Formula; Symmetry; Theory; Mean first-shell distance ⟨R⟩ for the H site [Å]
K2Ge2H4ICl; Pm, no. 6; r2SCAN meta-GGA; 1.603
Cs2KInH4; Cm, no. 8; r2SCAN meta-GGA; 2.629